Simulation summary

We ran PET-MAD-S 1.6 (machine-learned potential) on γ-Ge3N4 (-1.5% isotropic strain within the (001) plane) and found that its average volume per atom is 9.7 Å³ per atom.
We ran GGA-PBEsol on GePbCSn in Pmm2 (4.5 GPa) and found that its average volume per atom is 21.8 Å³ per atom.
When ZrTiSi2 in Pmmn is calculated with PET-OMAD-S (machine-learned potential), the average volume per atom is 16.2 Å³ per atom.
We ran PET-OMat-S (machine-learned potential) on NaSr2LaTi4O12 in P-42m (+0.8% isotropic strain within the (001) plane) and found that its average volume per atom is 12.2 Å³ per atom.